Simulation summary

formula  space group  method  lowest Fermi level attainable by p-type doping, referenced to the VBM [eV]  n-type Fermi-level pinning position below the conduction band edge [eV]
ZnIn2SnN4  Pmn2_1  the study of doping limits (r2SCAN+rVV10, against HSE06's band edges)  1.37  -1.02